Computed values

When a free-standing (100) film of 7 cation layers cut from polar orthorhombic (Pca21) ZrO2 (polar axis c, bare) is calculated with r2SCAN+rVV10 (remark: not checked against measurements), the surface stress along the cell's 5.06 Å edge (positive if tensile) is 0.82 N/m, the surface stress perpendicular to the cell's 5.06 Å edge (positive if tensile) is 0.80 N/m and the magnitude of the shear surface stress along the cell's 5.06 Å edge is 0.03 N/m.
When a freestanding (001)-oriented tetragonal Hf0.5Zr0.5O2 (P42/nmc) thin film with a thickness of 5 cation layers (hkl relative to a 3.6 Å × 3.6 Å × 5.2 Å cell, alternating Hf and Zr cation planes, unpassivated) is calculated with r2SCAN+rVV10 (remark: not checked against measurements), the surface stress along the cell's 5.06 Å edge (positive if tensile) is 2.04 N/m, the surface stress perpendicular to the cell's 5.06 Å edge (positive if tensile) is 2.13 N/m and the magnitude of the shear surface stress along the cell's 5.06 Å edge is 0.02 N/m.